Y$_5$CuTe$_4$ in I4/m, No. 87, (110) slab, 20.1 Å film / HSE06 / E$_{vac}$ − E$_F$: 3.4 eV
BaGa$_2$Si$_2$ in Cmcm, No. 63, (110) slab, 11.9 Å film / r²SCAN+SOC / E$_{vac}$ − E$_F$: 3.0 eV
Zr$_2$TaSi$_2$ in P4/mbm, No. 127, (100) slab, 13.7 Å film / vdW-DF-C09 / E$_{vac}$ − E$_F$: 3.5 eV
Nb$_3$Mo$_2$Ru, (010)-cut slab, about 14 Å thick ({110} on the underlying cubic axes), with Pt for the outermost Ru / MVS / E$_{vac}$ − E$_F$: 4.4 eV
MgSc$_2$In in Pmmm, No. 47, (110) slab, 7.7 Å film / vdW-DF-cx / E$_{vac}$ − E$_F$: 3.5 eV
WReS$_4$ in Pmmn, No. 59, nanosheet, 1 layer / r²SCAN+rVV10 / E$_{vac}$ − E$_F$: 4.5 eV
Pd$_2$Ag$_7$ in P$\bar{3}$1m, No. 162, (0001) slab, 20.8 Å film / r2SCAN (remark: doubtful) / E$_{vac}$ − E$_F$: 4.4 eV
NiCu$_5$ in Amm2, No. 38, (010) slab, 7.5 Å film / r2SCAN / E$_{vac}$ − E$_F$: 4.4 eV
Rh3Cu in I4/mmm, (100) surface, 7.5 Å film / PBEsol / E$_{vac}$ − E$_F$: 5.1 eV
MgLa$_2$P$_2$, (100)-cut slab, about 12 Å thick (on the ordered crystal's own axes) / r2SCAN / E$_{vac}$ − E$_F$: 2.8 eV
PtAuAg2 in Pmm2, (110) surface, 4.6 Å film / r2SCAN / E$_{vac}$ − E$_F$: 5.2 eV
Au$_{12}$Ge in Im$\bar{3}$, No. 204, (001) slab, 7.7 Å film / HISS / E$_{vac}$ − E$_F$: 4.9 eV
Ag$_3$Cu$_2$ in I4/mmm, No. 139, (110) slab, 5.9 Å film / r²SCAN+D4 / E$_{vac}$ − E$_F$: 4.4 eV
MoAl$_4$ in I4/m, No. 87, (100) slab, 13.1 Å film / LDA / E$_{vac}$ − E$_F$: 4.7 eV
Ti$_4$InSbN$_2$ in P$\bar{6}$m2, No. 187, (11$\bar{2}$0) slab, 7.9 Å film / SCAN+rVV10 / E$_{vac}$ − E$_F$: 3.8 eV
Cu$_4$Al$_3$ in R3m, No. 160, (11$\bar{2}$0) slab, 5.4 Å film / r2SCAN / E$_{vac}$ − E$_F$: 4.3 eV
Zr$_2$NbIn in P4/mmm, No. 123, (110) slab, 9.9 Å film / PBEsol / E$_{vac}$ − E$_F$: 4.4 eV
Pd$_2$Au$_5$Ag$_2$, (001)-cut slab, about 8 Å thick (on the ordered crystal's own axes), with Zn for the outermost Au / PBEsol / E$_{vac}$ − E$_F$: 4.2 eV
MgZrSb, (100)-cut slab, about 11 Å thick (on the ordered crystal's own axes) / r2SCAN / E$_{vac}$ − E$_F$: 4.0 eV
BaIrGa$_2$ in P6$_3$/mmc, No. 194, (10$\bar{1}$0) slab, 7.4 Å film / r2SCAN / E$_{vac}$ − E$_F$: 3.4 eV
PdNi$_2$Au$_3$Sn$_6$ in P$\bar{3}$m1, No. 164, (10$\bar{1}$0) slab, 10.7 Å film / r2SCAN / E$_{vac}$ − E$_F$: 4.5 eV
Pd$_3$AsSe in C2/m, No. 12, (001) slab, 6.4 Å film / PBEsol / E$_{vac}$ − E$_F$: 4.8 eV
Pt3Ni in R-3m, (11-20) surface, 6.8 Å film / HSE03 / E$_{vac}$ − E$_F$: 4.8 eV
CoGe$_2$ in C2/m, No. 12, (100) slab, 10.8 Å film / PBEsol / E$_{vac}$ − E$_F$: 4.7 eV
WPt2Ni in I4/mmm, (100) surface, 9.5 Å film / rev-vdW-DF2 / E$_{vac}$ − E$_F$: 5.6 eV
Mg$_2$InBi in Pmmn, No. 59, (100) slab, 10.5 Å film / SOGGA / E$_{vac}$ − E$_F$: 3.7 eV
MoVS$_3$Se in Pm, No. 6, nanosheet, 1 layer / BEEF-vdW (remark: doubtful) / E$_{vac}$ − E$_F$: 6.2 eV
ZrIrAs in P$\bar{6}$2m, No. 189, (10$\bar{1}$0) slab, 11.4 Å film / HSE06 / E$_{vac}$ − E$_F$: 3.6 eV
Pt$_3$Si in Pnma, No. 62, (100) slab, 13.8 Å film / optB88-vdW / E$_{vac}$ − E$_F$: 5.3 eV
Ti$_4$MoN$_4$ in I4/m, No. 87, (101) slab, 10.7 Å film / PBEsol / E$_{vac}$ − E$_F$: 3.0 eV
ScZrPSe in R3m, (11-20) surface, 9.2 Å film / PBEsol / E$_{vac}$ − E$_F$: 3.5 eV
Ti$_2$Nb in I4/mmm, No. 139, (001) slab, 4.4 Å film / HSE06 / E$_{vac}$ − E$_F$: 3.2 eV